{"formula": "(1 0 1) LaCoAsN surface", "sg": "P4/nmm, no. 129", "case": "AsN termination above Co", "xc": "DFT (r2SCAN)", "site-projected magnetic moment of the outermost Co atoms [Bohr magnetons]": 1.46}
{"formula": "RbZn(HSeO3)2Cl", "sg": "P2/c, no. 13", "case": "S substituting for Cl (S_Cl)", "xc": "r2SCAN with HSE06 band edges", "transition level ε(0/+) measured from the VBM [eV]": 0.64, "transition level ε(0/+) measured down from the CBM [eV]": 5.26, "transition level ε(-/0) measured from the VBM [eV]": 2.82, "transition level ε(-/0) measured down from the CBM [eV]": 3.08}
{"formula": "AuOF", "sg": "R-3, no. 148", "case": "missing O atom (V_O)", "xc": "DD-RSH-CAM", "remark": "further charges may be stable", "transition level ε(-/0) measured from the VBM [eV]": 3.91, "transition level ε(-/0) measured down from the CBM [eV]": 1.29}
{"formula": "Cu2HgSiTe3S", "sg": "Cm, no. 8", "case": "Al substituting for Si (Al_Si)", "xc": "hybrid DFT (HSE06)", "transition level ε(-/0) measured from the VBM [eV]": 0.02, "transition level ε(-/0) measured down from the CBM [eV]": 0.77}
{"formula": "potassium gadolinium palladium oxide KGdPdO3", "sg": "C2/m, no. 12", "case": "(1 0 0) slab, O termination above GdO, from the bulk band edges", "xc": "DFT (r2SCAN)", "E_vac − E_CBM [eV]": 2.49}
{"formula": "SnGeTe2", "sg": "R-3m", "case": "(10-11) surface, ending in half a plane of Ge over Te", "xc": "r2SCAN+rVV10", "surface energy [J/m^2]": 0.38}
{"formula": "bismuth zirconium oxide BiZr2O2", "sg": "I4/mmm, no. 139", "case": "(1 0 1) slab, Zr termination above O", "xc": "DFT (r2SCAN)", "isotropic surface stress f (tensile positive) [N/m]": -0.4}
{"formula": "Zn3P2S8", "sg": "P-4n2", "xc": "DFT (r2SCAN)", "first-neighbor distance r(P–S) [Å]": 2.01, "first-neighbor distance r(Zn–S) [Å]": 2.30}